formula  space group  system  functional  remark  result
dehydroxylated pyrophyllite (Al2Si4O11)  P-1  F on O's site, site 1a at 0 0 0, in the growth that favours it most  r2SCAN+rVV10 with HSE06 band edges  further charges may be stable  formation energy (E_F = E_g/2) -0.04 eV
Ca₄Mn₂O₇ (001)  Cmce  O termination above Ca₂MnO₂, from the bulk band edges  r2SCAN+U  -  ionization potential (IP) 4.81 eV
HgRh₂Se₄  Fd-3m  antisite Hg on the Rh sublattice, at the defect's most favorable μ limit  r2SCAN with HSE06 band edges  further charges may be stable  formation energy (E_F = E_g/2) 1.45 eV
MgFe₂O₄ (001)  Cmcm  O termination above Fe, from the bulk band edges  r2SCAN+U  -  ionization potential (IP) 6.75 eV